Computed values

| compound | symmetry | functional | result |
|---|---|---|---|
| Cs2KBP2 | C2/m | r2SCAN+rVV10 | computed band-gap energy 2.15 eV |
| Sr2Pt3O8 | R-3m | r2SCAN shifted to the HSE06 gap | real part of the refractive index at 589 nm with the electric field perpendicular to c 2.37; RI at 589 nm (along c) 2.09 |
| Co3Rh | P63/mmc | r²SCAN | cobalt site moment 2.03 μ_B; rhodium site moment 0.82 μ_B |
| NaTl2PaTe4 | P2/m | r2SCAN+rVV10 | average Bader charge of Na 0.84 e; average Bader charge of Tl 0.48 e; average Bader charge of Pa 1.88 e; average Bader charge of Te -0.92 e |
| LiSrMoF6 | P312 | r2SCAN+U | mean Mo spin magnetic moment including the spin polarization it induces 3 μ_B |
| SrCaRh2Ge2 | P4mm | r²SCAN | asymmetry parameter of the electric field gradient at Rh 0.62 |
| Mg2TiZn6 | P6/mmm | r²SCAN | Ti 3d PDOS per atom integrated over occupied states 3.3; band center ε_3d − EF of occupied Ti states -1.46 eV; Zn 3d PDOS per atom integrated over occupied states 10; band center ε_3d − EF of occupied Zn states -7.68 eV |
| Zn2InSn2 | P4/mbm | r²SCAN | DOS(EF) (with SOC) 0.36 per eV per atom |